hybrid DFT (HSE06) predicts that a neutral vacancy on the Au sublattice (V_Au) in AuInSn (space group P6_3mc) (24-atom cell, from the pure elements) (remark: doubtful: it includes the strain energy of another functional's geometry) has an E_form of 0.60 eV.